{"compound": "gas-phase dissociative ionization e⁻ + NbF5(NCMe) → NbF5 + MeCN⁺ + 2 e⁻", "system": "NCMe: acetonitrile", "method": "PBE0-D3(BJ)//ωB97X-D3(BJ)", "remark": "not checked against measurements", "E_th (thermochemical, 0 K) [eV]": 12.60}
{"compound": "4H-SiC", "space_group": "P63mc", "system": "B on C's site next to P on Si's site, 4H polytype, charge +1, spin 1/2, on the quasi-cubic site of C and the quasi-cubic site of Si, about C1 symmetry, nucleus: P with 3 C at 1.82 Å and 1 B at 1.87 Å, part of the defect, 1.87 Å from the atom with the most spin", "method": "r2SCAN on HSE06 geometries", "remark": "the isotropic part lacks core polarization", "A_iso(³¹P) [MHz]": -39.5, "axial hyperfine parameter b of phosphorus-31 (with A∥ = a + 2b) [MHz]": -1.71}
{"compound": "Ru solute at a symmetric Σ11 (332)/[1-10] tilt boundary in BCC Mo", "system": "taking the place of molybdenum atoms, 1.07 solute atoms per square nanometre", "method": "r2SCAN + Landauer transport", "remark": "this method missed its lab check on pure metals' clean boundaries; may not be converged", "Δγ_GB (specific resistance change from the clean GB) [fΩ m²]": -0.039, "RA [fΩ m²]": 0.876, "1 − T̄ (T̄ = mean electron transmission probability) [%]": 51.3, "specific Landauer conductance (per unit area) [×10¹⁵ S/m²]": 0.5859}
{"compound": "AlHF2 + BH3 → AlH2F + BH2F (gas-phase ligand exchange)", "method": "ωB97M-V//ωB97X-D3(BJ)", "remark": "not checked against measurements", "enthalpy change from reactants to products at 298 K [kJ/mol]": 34.6, "molar Gibbs energy change on reaction at 100 °C and a pressure of 1 bar [kJ/mol]": 30.6, "molar Gibbs energy change on reaction at 200 °C and a pressure of 1 bar [kJ/mol]": 29.7, "molar Gibbs energy change on reaction at 300 °C and a pressure of 1 bar [kJ/mol]": 28.9, "molar Gibbs energy change on reaction at 400 °C and a pressure of 1 bar [kJ/mol]": 28.0}
{"compound": "amorphous gallium zinc oxide with an atomic Ga:Zn ratio of 5:1", "system": "O atom (bonded to 2 Ga and 1 Zn; 2.60 Å from the defect) at interstitial H (charge +1; as a hydroxyl; nearest metals Ga at 2.4 Å, Ga at 2.5 Å, Ga at 2.9 Å, Ga at 3.1 Å and Zn at 3.3 Å)", "method": "HSE06 on r2SCAN geometries", "remark": "such values missed their lab check; a learned potential made the glass", "nuclear quadrupole coupling constant C_Q of ¹⁷O [MHz]": 5.00}
{"compound": "GeH4 on Si0.5Ge0.5(100) where every dimer has OH on its Si atom and H on its Ge atom, these alternating sides along the row", "system": "molecularly adsorbed at 0.82 per nm²", "method": "RPBE-D3//r2SCAN+rVV10", "remark": "not checked against measurements; one random arrangement of the alloy", "adsorption energy (negative if bound) [eV]": -0.23}
{"compound": "RhF6 adsorbed on Si-terminated MnP-type RhSi(011) (axes b < a < c) precovered with 20.2 Rh per nm²", "system": "1.58 nm² cell", "method": "optB88-vdW//rev-vdW-DF2", "remark": "the same calculation in rev-vdW-DF2 missed its lab check on clean surfaces; an adsorbed state may be short-lived; it may split as it lands", "ΔΔE_ads vs. clean surface (positive = weaker binding) [eV]": 0.81}
{"compound": "zinc blende ZnO with Y on 4.17% of the cation sites and compensating vacancies on 2.08% of the cation sites", "system": "stress-free, one quasi-random Zn45Y2O48 cell", "method": "r²SCAN", "remark": "not checked against measurements", "ΔE relative to wurtzite [meV per formula unit]": 22.3}
{"compound": "titanium mononitride", "space_group": "#225", "system": "ordered Mo-for-Ti substitution (1 per 8 Ti sites), neutral Ti7MoN8 cell of symmetry Fm-3m, in tension along [100], other stresses relaxed", "method": "RPBE", "remark": "not checked against measurements; earlier instabilities weren't tested; the pure host has one before its peak; too small to tell from the k-mesh's error", "relative change in theoretical tensile strength σ_th vs. the pure host [%]": -0.5}
{"compound": "amorphous gallium zinc oxide with an atomic Ga:Zn ratio of 1:1", "system": "Zn atom (bonded to 4 O; 3.93 Å from the defect) at an O vacancy holding one H (charge -1; as H on metal; the missing O was bonded to 2 Ga and 1 Zn; nearest metals Zn at 1.7 Å, Ga at 1.7 Å, Ga at 2.1 Å, Zn at 3.4 Å and Ga at 3.5 Å)", "method": "HSE06 on r2SCAN geometries", "remark": "such values missed their lab check; a learned potential made the glass; metals trap two of the electrons", "⁶⁷Zn quadrupole coupling constant (C_Q) [MHz]": -12.4}
{"compound": "gas-phase dissociative electron attachment e⁻ + CrCpF → CrCp⁻ + F", "method": "CCSD(T)//ωB97X-D3(BJ)", "remark": "not checked against measurements", "E_th (thermochemical, 0 K) [eV]": 4.87}
{"compound": "m-hafnium dioxide", "system": "C_O-S_O associate, charge +1, spin 1/2, on the O site with 3 Hf at a mean 2.08 Å and the O site with 3 Hf at a mean 2.08 Å, about C1 symmetry, nucleus: C with 1 S at 1.72 Å and 3 Hf at 2.20 to 2.37 Å, part of the defect and with the most spin", "method": "DD-PBE0 on HSE06 geometries", "isotropic ¹³C hyperfine coupling constant [MHz]": 52.9, "dipolar ¹³C hyperfine coupling constant T (A∥ = a_iso + 2T) [MHz]": 57.1, "N↑ − N↓ in the atom's Voronoi cell [electrons]": 0.624}